Computed values

At the PBEsol level, KNaNiF4 in I4mm (remark: doubtful) shows an average electron effective mass of 1.47 mₑ.